Simulation summary

Calculations on ScNi2(110) on a PbZrO3(100) substrate with r2SCAN+rVV10 yield a shortest nearest-neighbour distance across the interface of 1.99 angstrom and an interface dipole of 1.41 eV.
Calculations on ZnO(11-20) on a Si(100) substrate with r2SCAN+rVV10 yield a separation work of 1.87 J/m², a shortest nearest-neighbour distance across the interface of 1.71 angstrom and an interface dipole of -0.198 eV.
Calculations on Fm-3m SrF2(110) on P31c Ge3N4(10-10) with r2SCAN+rVV10 with HSE06 band edges yield a valence-band offset (SrF2 minus Ge3N4) of -3.55 eV and a conduction-band offset (SrF2 minus Ge3N4) of 1.70 eV.
Experimentally, the interface of CdS with CuInSe2 has a valence band offset of 0.8 eV (CuInSe2's edge is the higher, film, Cu-poor polycrystalline CuInSe2, chemical-bath CdS, S/Se intermixed interface, photoelectron spectroscopy) and a conduction band offset of 0.31 eV (in size, (001) face, CdS on decapped CuInSe2(001), photoemission). With r2SCAN+rVV10 with HSE06 band edges, we obtain for I-42d CuInSe2(101) on P63mc CdS(10-10) a valence-band offset (CuInSe2 minus CdS) of 1.13 eV and a conduction-band offset (CuInSe2 minus CdS) of -0.320 eV.
Calculations on a PtRh/a-Al2O3 gate stack with r²SCAN (remark: a learned potential made the glass; this method failed a lab check: effective work function on HfO₂) yield a WF_eff of 5.03 eV.
With r2SCAN+rVV10, we obtain for Li3Sb(110) on an InSb(110) substrate a separation work of 1.12 J/m², a shortest nearest-neighbour distance across the interface of 2.80 angstrom and an interface dipole of -0.250 eV.
With r2SCAN+rVV10, we obtain for SrHg(110) on a SrF2(110) substrate, coincidence cell 2 a shortest nearest-neighbour distance across the interface of 2.46 angstrom and an interface dipole of 2.17 eV.
With r2SCAN+rVV10, we obtain for a vertical WSSe/WTeSe heterostructure of monolayers an Eb of 17.7 meV Å⁻², a d_interlayer of 3.54 angstrom and an interface dipole of -0.0337 eV.